crystal	system	theory	remark	log10 of the net turnover frequency in s⁻¹ at 150 °C, neglecting competing reactions	log10 of the net turnover frequency in s⁻¹ at 250 °C, neglecting competing reactions	log10 of the net turnover frequency in s⁻¹ at 350 °C, neglecting competing reactions
methyl-functionalized amorphous SiO2 (model of SiOCH) with 2.8 Si-CH3/nm² and 1.4 OH/nm²	reaction [C4H12NSi]* + Ru(C6H6)(chd) → [C4H12NSi]Ru(C6H6)* + chd (Ru(C6H6)(chd) = (benzene)(1,3-cyclohexadiene)ruthenium) at a full inhibitor layer of bis(dimethylamino)dimethylsilane (bound by SiMe2(NMe2)2 + H* → SiC4H12N* + C2H7N; 0.7 per nm²), 1.45 nm² supercell, gas pressure 10 Pa	transition-state theory on HSE06-D3(BJ)//r²SCAN+rVV10	not checked against measurements; from a constrained structure, not a true saddle; one patch of a glass that a learned potential made; the products lie above the transition state; the slab may have a lower form; with estimated vibrations	-25.1	-20.7	-17.8
amorphous Si3N4 with 4.3 NH2 and 4.3 NH per nm²	reaction [C4H11N]* + HfCl4 → [C4H11N]·HfCl4 at a full inhibitor layer of butylamine (bound by BuNH2 → C4H11N*; 1.7 per nm²), less one molecule per cell,, 1.16 nm² cell, gas at 10 Pa	transition-state theory on ωB97M-V//r²SCAN+rVV10	not checked against measurements; its edge-sharing tetrahedra may be unusually reactive; one patch of a glass that a learned potential made; the reference layer relaxed to a lower form; the slab has a lower form; with estimated vibrations	-22.1	-13.9	-8.3
bare TiN(100)	reaction Ru(EtCp)(dmpd) → Ru(EtCp)* + dmpd* (Ru(EtCp)(dmpd) = (2,4-dimethylpentadienyl)(ethylcyclopentadienyl)ruthenium) at a full inhibitor layer of trimethoxy(propyl)silane (bound by Si(nPr)(OMe)3 → SiC5H13O2* + CH3O*; 1.7 per nm²), 1.78 nm² cell, gas at 10 Pa	transition-state theory on optB88-vdW//r²SCAN+rVV10	not checked against measurements; a structure isn't fully relaxed; from a constrained structure, not a true saddle; its electronic state is in doubt; the final products' energy is unknown; with estimated vibrations	-53.0	-43.1	-36.4
amorphous HfO2 with 6.7 OH/nm²	reaction O-H* + Ru(EtCp)2 → O-Ru(EtCp)* + EtCpH (Ru(EtCp)2 = bis(ethylcyclopentadienyl)ruthenium) at a full inhibitor layer of acetylacetone (enol) (bound by Hacac + OH* → C5H7O2* + H2O; 3.3 per nm²), less one molecule per cell,, 1.19 nm² supercell, gas pressure 10 Pa	transition-state theory on rev-vdW-DF2//r²SCAN+rVV10	not checked against measurements; a higher saddle may lie on the way; crowded by its periodic images; from a constrained structure, not a true saddle; one patch of a glass that a learned potential made; the separated products may be too high; with estimated vibrations	-31.8	-26.1	-22.2
amorphous Al2O3 with 7.2 OH/nm²	reaction [C5H7O2]* + MoCp2H2 → H* + [C5H7O2]MoH(C5H5)2 (MoCp2H2 = bis(cyclopentadienyl)dihydridomolybdenum) at a full inhibitor layer of acetylacetone (enol) (bound by Hacac + OH* → C5H7O2* + H2O; 3.6 per nm²), 1.11 nm² supercell, gas pressure 10 Pa	transition-state theory on r²SCAN+rVV10	not checked against measurements; from a constrained structure, not a true saddle; one patch of a glass that a learned potential made; the final products' energy is unknown; the slab has a lower form; with estimated vibrations	-97.9	-79.4	-66.7
clean (110) facet of W	reaction HfCl4 → HfCl3* + Cl* at a full inhibitor layer of butyltrihydroxysilane (bound by Si(nBu)(OH)3 → SiC4H11O3* + ½ H2; 5.4 per nm²), less one molecule per cell,, 1.48 nm² supercell, gas pressure 10 Pa	transition-state theory on r²SCAN+rVV10	not checked against measurements; from a constrained structure, not a true saddle; the final products' energy is unknown; the inhibitors move aside, over an unknown barrier; the reference layer relaxed to a lower form; the top may be a constrained point on the way into the layer; with estimated vibrations	-20.9	-17.1	-14.5
bare Ru(0001)	reaction Hf(NMe2)4 → Hf(NMe2)3* + NMe2* (Hf(NMe2)4 = tetrakis(dimethylamido)hafnium) at a full inhibitor layer of benzenethiol (bound by PhSH → C6H5* + S* + ½ H2; 1.9 per nm²), 1.57 nm² cell, gas at 10 Pa	transition-state theory on rev-vdW-DF2//r²SCAN+rVV10	not checked against measurements; an unconfirmed saddle; the inhibitors move aside, over an unknown barrier; the product can fall back, so it assumes a further step that takes 1 s; with estimated vibrations	-25.5	-22.6	-22.1